DFT results

Au$_{3}$Ag (100) (space group No. 139), 6.1 Å thick by HISS (remark: doubtful: it includes the strain energy of another functional's geometry) => γ$_{surf}$ 1.00 J/m^2